Simulation summary

compound & space group & theory & remark & result \\
\hline
NaLi2PdAg2 & P4/mmm & DFT (PBEsol) & - & volume 16 Å³/atom \\
mercuric molybdate (HgMoO$_{4}$) & C2/c, no. 15 & r²SCAN+rVV10 & without LO-TO splitting & highest zone-center phonon frequency 926 cm-1 \\
cadmium arsenide (CdAs) & Pbca, no. 61 & r²SCAN+rVV10 & - & net magnetic moment 0.0 μB/atom \\
Ba2IrB & P21/c & DFT (PBE) & - & net magnetic moment 0.0 μB/atom \\
potassium silver oxide (KAg$_{3}$O$_{4}$) & Pm$\bar{3}$n, no. 223 & r²SCAN, from the Fermi surface & - & mean plasma frequency 2.81 eV \\
mercury tin bromide (Hg$_{2}$SnBr$_{6}$) & C2/m, no. 12 & r²SCAN, of the electrons alone, at long wavelengths & - & birefringence 0.133; refractive index 2.328 \\
Br4 C1 Mg1 Y2 & R$\bar{3}$m, no. 166 & r²SCAN+rVV10 & - & volume 25 Å³/atom \\
RhAuAl4 & I41/amd & r2SCAN meta-GGA & - & net magnetic moment 0.0 μB/atom \\
Ge2 Sb1 Te1 Zr2 & P4mm, no. 99 & anisotropic Eliashberg theory in PBEsol & - & superconducting temperature by anisotropic Eliashberg theory 0.0 K \\
Ge2 O6 Sn1 & P312, no. 149 & a calculation of effective masses (r²SCAN on HSE06's structure, without spin-orbit coupling) & - & hole mass in the lightest direction 0.51 mₑ; hole mass in the heaviest direction 7.98 mₑ; holes' distance to the next band at their edge 0.80 eV; least vertical distance from the electrons' band to the next, near its edge, in r2SCAN 5.00 eV; holes' least distance to the next band, among the states near their edge 0.43 eV \\
chalcopyrite AgFeSe$_{2}$ & - & r2SCAN meta-GGA & - & net magnetic moment 0.0 μB/atom \\
bismuth indium telluride (BiInTe$_{2}$) & R$\bar{3}$m, no. 166 & r²SCAN+rVV10 & - & formation energy -0.3 eV/atom \\